{"compound": "unsupported (101) nanosheet comprising 6 cationic layers of t-ZrO2 (P42/nmc)", "system": "indexed on a 3.6 × 3.6 × 5.2 Å cell, bare, doped with 1 Ce for Zr per 45 Å² cell, dopants in the second cation layer", "method": "r2SCAN+rVV10", "remark": "not checked against measurements", "solution energy (taking up fluorite CeO2 and giving off monoclinic ZrO2) [eV per Ce]": 0.340, "change on doping in the vacuum-level step (face near the dopants minus far face) [eV]": 0.01}